Computed values

Formula; Symmetry; System; Method; ²⁷Al quadrupolar coupling constant [MHz]; Integrated spin magnetization in the atom's Voronoi volume [electrons]
wurtzite AlN; P63mc; Ca on Al's site next to Li on Al's site, charge -2, spin 1/2, about Cs symmetry, nucleus: Al with 4 N at 1.83 to 1.90 Å, 1.83 Å from the atom with the most spin, mean of 2 alike; PBEsol on HSE06 geometries; -4.37; 0.001
alpha-Al2O3; R-3c; Mg on Al's site next to Zr on Al's site, charge -1, spin 1/2, about C1 symmetry, nucleus: Al with 6 O at 1.84 to 2.01 Å, 3.52 Å from the atom with the most spin; r2SCAN on HSE06 geometries; -5.69; 0.005